1. HfZrRuIr in F-43m: r²SCAN Im ε_inter at ħω = 0.5 eV 47, Im ε_inter at ħω = 0.75 eV 27, Im ε_inter at ħω = 1 eV 20, Im ε_inter at ħω = 1.25 eV 17, Im ε_inter at ħω = 1.5 eV 14, Im ε_inter at ħω = 2 eV 15
2. SrAgZn in C2/m: r²SCAN mean Bader atomic volume of strontium 20.5 Å^3, mean Bader atomic volume of silver 29.1 Å^3, mean Bader atomic volume of zinc 24.1 Å^3
3. BaGa in P-1: r²SCAN stiffness coefficient c11 45.8 GPa, stiffness coefficient c12 14.1 GPa, stiffness coefficient c13 12.2 GPa, stiffness coefficient c22 42.7 GPa, stiffness coefficient c23 20.8 GPa, stiffness coefficient c33 49.5 GPa
4. Ti2WRh9 intermetallic in P4/mmm, tetragonal: r²SCAN ρλ product along the least favorable axis 11.4 ×10⁻¹⁶ Ω m²
5. SnNb2C MAX phase: r²SCAN wavelength of the reflectance dip 530 nm, reflectance at the dip 44 %
6. Sc4MgCu3 intermetallic in Pmmm, orthorhombic: r²SCAN L* (CIELAB colour) 73, a* value 2, b* 5, C* value in CIELAB color space 5
7. Y3Ga8 intermetallic in C2/m, monoclinic: r²SCAN minimum Ga–Ga interatomic distance 2.42 Å, first-neighbor distance r(Y–Ga) 3.01 Å
8. MgPtGa intermetallic in P6_3/mmc, hexagonal: r²SCAN mean Bader atomic volume of magnesium 5.6 Å^3, mean Bader atomic volume of platinum 27.6 Å^3, mean Bader atomic volume of gallium 15.3 Å^3
9. C35H33NO4S in P1, triclinic: r²SCAN+rVV10 N 2p orbital occupancy per atom 3.5, occupied N 2p band centre relative to the VBM -4.32 eV, S 3p orbital occupancy per atom 1.5, occupied S 3p band centre relative to the VBM -7.16 eV
10. CuAgAu3 intermetallic in C2/m, monoclinic: r²SCAN ħω_p (intraband, unscreened) 7.67 eV, lowest principal unscreened plasma frequency 7.48 eV, −ε′/ε″ (633 nm) 1.4, solar absorptance αs (opaque) 22 %, VLT (10 nm film) 42 %, spectral extent of optical hyperbolicity 0.00 eV
11. Mg4Ag3Au2 in C2/m: r²SCAN ħω_p (intraband, unscreened) 7.61 eV, lowest principal unscreened plasma frequency 7.09 eV, lowest plasmon energy 7.75 eV, −ε′/ε″ (633 nm) 1.2, solar absorptance αs (opaque) 17 %, VLT (10 nm film) 29 %
12. V8Rh in I4/mmm: r²SCAN ρλ product along the least favorable axis 10.4 ×10⁻¹⁶ Ω m², spin polarization P of the electric current 4 %
13. Dy2Mo3O10(SeO3)2·H2O in P21/m: HSE (remark: 4f levels left out) calculated band gap 2.51 eV
14. Mo2FeCo3 intermetallic in P6_3/mmc, hexagonal: r²SCAN mean Bader atomic volume of molybdenum 14.9 Å^3, mean Bader atomic volume of iron 10.8 Å^3, mean Bader atomic volume of cobalt 11.3 Å^3
15. Cd2PO5H in P-1, triclinic: r²SCAN shifted to the HSE06 gap n∞ 1.68, ε_inf 2.83, RI at 589 nm 1.70, zero-frequency electronic birefringence Δn(0) 0.036, Δn(589 nm) 0.039, Abbe number 49
16. LaTi2Zn9 in R-3m: r²SCAN intraband plasma frequency 2.72 eV, Fermi-surface rms average of vF 3.50 ×10⁵ m/s, ρ0λ product 25.5 ×10⁻¹⁶ Ω m², min. plasma freq. 2.04 eV, highest plasma frequency ωp in any direction 3.00 eV, ρ × λ (best axis) 21.1 ×10⁻¹⁶ Ω m²